First-principles data

When CsC$_{2}$N$_{5}$ (space group C2/c, No. 15) is calculated with r²SCAN, the cesium phonon band centre is 56 cm-1, the carbon phonon band centre is 854 cm-1 and the nitrogen phonon band centre is 646 cm-1.